The band of the antisymmetric C-H stretch of CH3 bonded to O (the higher in wavenumber of 2 such; 3 modes per cell) at the reacting site after the step O-H* + O-Hf(OMe)3* → (O)2Hf(OMe)2* + MeOH (earlier: Hf(OMe)4 monomer binds at O-H and loses OMe as MeOH) on amorphous SiO2 with 4.1 OH per nm² (1.5 nm² cell) was studied in rev-vdW-DF2 (remark: not checked against measurements; one small patch, and a learned potential made the glass; the product may have lower forms), where its I$_{IR}$ per cell (E ⊥ surface) equals 17 km/mol.